Calculated properties

RuAsS (space group P2_1/c), cell parameters taken from FeAsS by r2SCAN+rVV10 -> calculated band gap 1.2 eV; vs expt.: unstrained RuAsS (arsenopyrite type, P21/c): optical gap 1.2 eV (298 K, approximate, diffuse reflectance)
ordered Sr0.5Ca0.5Pt5 (space group P6/mmm) by PBE -> ρ_calc 15.29 g/cm³, mean NN distance 2.779 Å, unit-cell edge length a 5.426 Å, unit-cell parameter c 8.849 Å, avg. NN distance at the Ca site (18 neighbors) 3.376 Å
ordered NiGe0.375Si0.625 (space group Pm) by LDA -> calculated band gap 0.0 eV
Na2SiO3 (space group Cmc2_1), -2.4% biaxial strain parallel to (010) by PBEsol+D3 -> total energy per atom referenced to zero strain 5.014 meV/atom, average in-plane stress (tensile positive) -2.757 GPa